First-principles data

Within r2SCAN+SOC, the (100) surface of KAuCl2 (space group C2/m) (12.2 Å film) (remark: doubtful: it includes the strain energy of another functional's geometry) is found to have a surface energy of 0.08 J/m^2. Within r2SCAN+SOC, a (0001) slab of ZrZn3 (space group No. 194) (6.5-Å-thick slab) is found to have a surface energy of 1.59 J/m^2. A (100) slab of PuAl4 (space group No. 74) (6.6-Å-thick slab) was studied in PET-OMat-S (machine-learned potential) (remark: not the ground state), where its surface energy equals 1.16 J/m^2. The (11-20) surface of BaNiCu2 (space group R3m) (8.3 Å film) was studied in SevenNet-0 (machine-learned potential), where its surface energy equals 0.79 J/m^2. A (10-10) slab of Li3NdBi2 (space group No. 164) (4.0-Å-thick slab) was studied in PBEsol, where its surface energy equals 0.85 J/m^2. Within MACE-MPA-0 (machine-learned potential), the (001) surface of Sr2Sn (space group Pnma) (5.0 Å film) is found to have a surface energy of 0.39 J/m^2. A (11-20) slab of Pb3SSe2 (space group No. 164) (8.5-Å-thick slab) was studied in MACE-MPA-0 (machine-learned potential), where its surface energy equals 0.21 J/m^2. A (100) slab of FrAgF5 (space group No. 12) (8.9-Å-thick slab) was studied in PBEsol, where its surface energy equals 0.07 J/m^2. Within LDA, a (001) slab of SrIrIn2 (space group No. 63) (4.0-Å-thick slab) (remark: doubtful: it includes the strain energy of another functional's geometry) is found to have a surface energy of 1.20 J/m^2. Within LDA, the (100) surface of MgSc2Pt2 (space group P4/mbm) (7.5 Å film) is found to have a surface energy of 1.94 J/m^2. A (001) slab of CaPdIn2 (space group No. 63) (15.5-Å-thick slab) was studied in vdW-DF2 (remark: doubtful: it includes the strain energy of another functional's geometry), where its surface energy equals 0.62 J/m^2. A (11-20) slab of InBSb2 (space group No. 156) (6.1-Å-thick slab) was studied in MACE-MPA-0 (machine-learned potential), where its surface energy equals 0.07 J/m^2. A (001) slab of germanium dioxide (space group No. 12) (10.5-Å-thick slab) was studied in HSE06, where its surface energy equals 0.57 J/m^2. The (100) surface of CrRh (space group Cmmm) (8.6 Å film) was studied in r2SCAN+rVV10, where its surface energy equals 3.35 J/m^2. A (110) slab of Sc2NiIn2Sn4 (space group No. 65) (12.4-Å-thick slab) was studied in LDA (remark: doubtful: it includes the strain energy of another functional's geometry), where its surface energy equals 1.08 J/m^2. Within HISS, the (110) surface of Sc2ZnGa (space group Fm-3m) (9.3 Å film) (remark: doubtful: it includes the strain energy of another functional's geometry) is found to have a surface energy of 1.42 J/m^2. Within HSE12s, a (010) slab of RaS2 (space group No. 15) (4.8-Å-thick slab) (remark: doubtful: it includes the strain energy of another functional's geometry) is found to have a surface energy of 0.41 J/m^2. A (10-10) slab of MgRh3In2 (space group No. 164) (7.7-Å-thick slab) was studied in PET-OMat-S (machine-learned potential), where its surface energy equals 1.64 J/m^2. A (010) slab of Ta4W3 (space group No. 8) (8.0-Å-thick slab) was studied in PET-OMAD-S (machine-learned potential), where its surface energy equals 3.44 J/m^2. A (110) slab of Zr2NbRh (space group No. 123) (11.6-Å-thick slab) was studied in OFR2 (remark: doubtful: it includes the strain energy of another functional's geometry), where its surface energy equals 1.93 J/m^2. Within HSE06, a (11-20) slab of CaAuAs (space group No. 187) (10.8-Å-thick slab) (remark: doubtful: it includes the strain energy of another functional's geometry) is found to have a surface energy of 0.81 J/m^2. A (11-20) slab of SrMg2Pt (space group No. 160) (13.8-Å-thick slab) was studied in HSE06 (remark: doubtful: it includes the strain energy of another functional's geometry), where its surface energy equals 0.72 J/m^2. The (100) surface of BaIrPdIn2 (space group P4/nmm) (4.7 Å film) was studied in vdW-DF2 (remark: doubtful: it includes the strain energy of another functional's geometry), where its surface energy equals 0.50 J/m^2. Within MACE-MPA-0 (machine-learned potential), a (110) slab of MgIr2In (space group No. 225) (4.5-Å-thick slab) is found to have a surface energy of 1.46 J/m^2.